First-principles data

| Compound | System | Functional | Remark | Minimum bond distance r$_{min}$(Zr–O) [Å] | Longest Zr-O bond distance [Å] | Length of the Zr-Cl bond to the adsorbed species [Å] |
|---|---|---|---|---|---|---|
| bare, unpassivated (-111) surface of the monoclinic polymorph of ZrO$_2$ | surface Zr atom (bonded to 6 O, and to Cl of the adsorbate; 1.3 Å below the adsorbate-free surface's top heavy atom; one of 4 alike) beside reacted Si2Cl6 (split into Cl4Si2 (on O and Zr) and 2 × Cl (on Zr)), coverage 0.75 per nm² | r2SCAN+rVV10 | other products may be lower | 2.07 | 2.23 | 2.54 |